F-covered bcc Mo(110) (8.0 F/nm², random deposition followed by annealing), ensemble average over 2 supercells, each 112 Å² in surface area; DFT (r2SCAN); mean interatomic distance of bonded Mo–F pairs linking added atoms and substrate 2.23 angstrom